At the DFT-HSE06 level, C on Al's site next to a vacancy of Al in alpha-Al2O3 (R-3c) (charge 0, spin 1, about C1 symmetry, nucleus: Al with 6 O at 1.81 to 2.05 Å, 10.75 Å from the atom with the most spin) (remark: the ground state is unsure; the isotropic part lacks core polarization) shows a smallest-magnitude principal component of A(²⁷Al) of -9.80 MHz, a ²⁷Al principal hyperfine constant Aii (middle in magnitude) of -11.1 MHz and a principal ²⁷Al hyperfine coupling of largest magnitude of -11.3 MHz.
According to DFT-HSE06, the complex formed by a magnesium-on-aluminum substitution and a calcium-on-aluminum substitution in aluminum nitride (charge 0, spin 1, about Cs symmetry, nucleus: Al with 4 N at 1.83 to 1.92 Å, 1.92 Å from the atom with the most spin, mean of 2 alike) (remark: the ground state is unsure; the isotropic part lacks core polarization) has a smallest-magnitude principal component of A(²⁷Al) of -12.6 MHz, a ²⁷Al principal hyperfine constant Aii (middle in magnitude) of -13.7 MHz and a principal ²⁷Al hyperfine coupling of largest magnitude of -14.0 MHz.